DFT results

Within PET-OMAD-S (machine-learned potential), CFLuN2 (#63) (remark: doubtful: it relaxed to a cell whose proportions differ from the given one's by over 8%) is found to have a Hill-averaged shear modulus GH of 50.88 GPa, a Young's modulus (Voigt–Reuss–Hill average) of 119.8 GPa, a ν (Hill average) of 0.177, a polycrystalline longitudinal sound velocity of 4.378 km/s, a polycrystalline transverse sound velocity of 2.743 km/s and a Debye temperature from elastic wave velocities of 398.5 K.